Calculated properties

trisilicon tetranitride, N primary knock-on atom (PKA), β-Si3N4 lattice, site on a triad axis, 3-fold coordinated by Si, cell size 182 atoms, temperature 0 K, recoil misaligned from [-1010] by ca. 3° and aimed 50° off a bonded neighbour, Si atom at a lateral offset of 1.3 Å and a forward distance of 1.1 Å, one event with 14.3 eV transferred to the struck atom by r2SCAN molecular dynamics (remark: may depend on what counts as a vacant site) -> number of vacant N sites left 0.00, number of vacant Si sites left 0.00